Simulation summary

SrAc₂O₄ [I4̄2d, #122]
functional: DFT (r2SCAN)
volumetric mass density: 8.61 g/cc
energy relative to competing phases: 75 meV per atom
E_coh: 6.23 eV/atom

Bi₄TaV₃O₁₆ [C2, #5]
functional: r2SCAN+U
volumetric mass density: 7.60 g/cc
energy relative to competing phases: 20 meV per atom